{"formula": "reduced-density amorphous InGaZnO4 (ρ = 5.53 g cm⁻³)", "case": "Ga atom (with a share of the trapped electrons; neighbours O at 1.87, 1.87 and 1.88 Å; nearest metal In at 2.60 Å; 3.42 Å from the defect) at interstitial H (charge -1; as a hydroxyl; nearest metals Zn at 2.3 Å, In at 2.6 Å, Zn at 2.9 Å, In at 2.9 Å and Ga at 2.9 Å)", "xc": "HSE06 on r²SCAN geometries", "remark": "such values missed their lab check; a learned potential made the glass; metals trap two of the electrons, and in HSE06 such forms are almost never as stable as charge +1; the sign means little, as η is near 1", "quadrupole coupling C_Q of ⁷¹Ga [MHz]": -15.5, "field-gradient asymmetry η": 0.90}